Computed values

amorphous InGaZnO$_{4}$ with a low mass density of 5.53 g cm⁻³, O atom (bonded to 1 In, 1 Ga and 2 Zn; 3.96 Å from the defect) at an O vacancy holding one H (charge +1; as H on metal; the missing O was bonded to 2 In, 1 Ga and 1 Zn; nearest metals Ga at 1.8 Å, In at 2.2 Å, In at 2.6 Å, Zn at 3.6 Å and Zn at 3.7 Å) by LAK on r2SCAN geometries (remark: such values missed their lab check; a learned potential made the glass; includes a lasting rearrangement of the glass) => quadrupole coupling C_Q of ¹⁷O 3.40 MHz